Calculated properties

## W substituting for Ru at the Σ5 (210)[001] symmetric tilt grain boundary in CsCl-type RuAl, substituting on the most open Ru site, one solute atom per 1.19 nm²
DFT-r2SCAN results
remark: not checked against measurements
energy of the segregated solute minus that of the solute on a substitutional site in bulk RuAl: -1.84 eV